Simulation summary

Pt3Au in Cmmm
functional: DFT (LDA)
atomic volume: 15.2 A^3/atom

Cd1 Hf1 Se4 Zn1 in I-4
functional: hybrid DFT (HSE06)
electron effective mass: 0.53 m_0